At the rev-vdW-DF2 level, Nb4S5Se3 [P3m1] (remark: doubtful) shows a density of states within about 0.4 eV of the Fermi level of 0.700 states/eV per atom. At the PBEsol level, CoPtFeMn [P4mm] (remark: doubtful) shows a density of states within about 0.4 eV of the Fermi level of 0.982 states/eV per atom and a largest spin moment on one atom of 3.121 μB. According to PBEsol, CoFe3Li4O8 [R-3m] (uniaxial strain ∥ [0001]: -0.5%) (remark: doubtful) has a density of states within about 0.4 eV of the Fermi level of 0.494 states/eV per atom. At the PBE level, Ni6Co3FeMn2 [Pmm2] (+0.8% isotropic strain within the (001) plane) shows a density of states within about 0.4 eV of the Fermi level of 1.078 states/eV per atom, a spin polarisation near the Fermi level of -19.81 %, a largest spin moment on one atom of 3.084 μB, an energy relative to the unstrained cell of 0.938 meV/atom and a mean in-plane stress, positive in tension of 1.789 GPa. At the PBE level, Zr4HfS10 [I4/m] shows a density of states within about 0.4 eV of the Fermi level of 0.219 states/eV per atom. At the PBE level, Pd2PtCo3O6 [C2/m] (at 10 GPa) shows a density of states within about 0.4 eV of the Fermi level of 0.271 states/eV per atom. At the r²SCAN+rVV10 level, Ga4B2N3P3 [P3m1] shows a density of states within about 0.4 eV of the Fermi level of 0.144 states/eV per atom. At the PBEsol level, Ru3Sr2BaO9 [P4/mmm] shows a density of states within about 0.4 eV of the Fermi level of 0.627 states/eV per atom, a spin polarisation near the Fermi level of 0.54 % and a largest spin moment on one atom of 1.277 μB. According to PBEsol+D3, Sn2Cu3Ag3 [Pm] has a density of states within about 0.4 eV of the Fermi level of 0.260 states/eV per atom. At the PBE+D3(BJ) level, TaWS4 [Pm] (cell parameters taken from WReS4) shows a density of states within about 0.4 eV of the Fermi level of 0.421 states/eV per atom. At the PBE level, NbHf2SiO8 [Cmm2] (remark: doubtful) shows a density of states within about 0.4 eV of the Fermi level of 0.254 states/eV per atom. According to TPSS, W3NbSe8 [Imm2] (remark: doubtful) has a density of states within about 0.4 eV of the Fermi level of 0.263 states/eV per atom.